Calculated properties

| Compound | Space group | System | Method | Remark | Result |
|---|---|---|---|---|---|
| MgNb2Rh3 | P4/mmm | (110) facet, 6.2 Å film | PET-OMAD-S (machine-learned potential) | - | surface energy 2.12 J/m2 |
| La4Ge2As | I-42d | Si substituting for As, 1 in 4 | r²SCAN | - | density of states within about 0.4 eV of the Fermi level 0.672 states/eV per atom |
| Au2AgZn | R-3m | - | GGA-PBEsol | - | volume 16.2 Å³/atom |
| HgZn2Se3 | Cc | - | GGA-PBEsol | - | hole mass (harmonic mean over directions) 0.103 m_e; shear modulus (Hill average) 23.03 GPa; Young's modulus (Hill average) 61.26 GPa; Poisson's ratio (Hill average) 0.330; longitudinal speed of sound in a polycrystal 3.743 km/s |
| In2Al3As4Sb | I-4m2 | S substituting for As (site 2 of 2), 1 in 12 | DFT-LDA | doubtful: it includes the strain energy of another functional's geometry | substitution energy 0.01 eV |
| Sr3Mg2Au3Sn | Amm2 | - | r²SCAN | - | lattice constant a 4.327 Å; lattice constant b 13.73 Å; lattice constant c 8.007 Å; density 7.129 g/cm³; mean distance to the nearest neighbour 2.997 Å; shortest distance between two atoms 2.807 Å |
| Y3C | - | (11-20) film, about 7 Å thick, with Lu for the outermost Y | HISS+SOC | - | work function 2.86 eV |
| RbLi2F3 | Immm | - | DFT-LDA | - | hole mass (harmonic mean over directions) 2.170 m_e |